DFT results

| Formula | Space group | System | Theory | Result |
|---|---|---|---|---|
| Sc₅SeS₄ | Immm | - | r2SCAN+D3(BJ) | density of states within about 0.2 eV of the Fermi level 0.529 states/eV per atom |
| NaPbSeF | P4/nmm | - | optB88-vdW | electron effective mass 0.36 m_e |
| SrC2 | P-1 | started as P-1 (form 1) | DFT-r2SCAN | computed band gap 2.15 eV |
| Ga₅N₂AsSb₂ | I4̄m2 | - | DFT-r2SCAN | density of states within about 0.2 eV of the Fermi level 0.153 states/eV per atom |
| RhPt₂Cu₄Ni | I4/mmm | (001) in-plane biaxial strain of -1.5% | DFT (LDA) | density of states within about 0.2 eV of the Fermi level 1.336 states/eV per atom |
| NiAs-type TiTe | P63/mmc | at 3 GPa | DFT-r2SCAN | change in volume -3.192 % |
| Fe2RuNi2Cu | C2 | spins up-up-down | LDA (VWN) | magnetic moment 0.24 μB/atom |
| Hf8SiC3 | R-3m | - | SevenNet-l3i5 (machine-learned potential) | shear modulus (Hill average) 40.87 GPa; Young's modulus (Hill average) 107.6 GPa; elastic constant C11 186.2 GPa; elastic constant C12 70.58 GPa; elastic constant C13 60.91 GPa; elastic constant C33 137.0 GPa |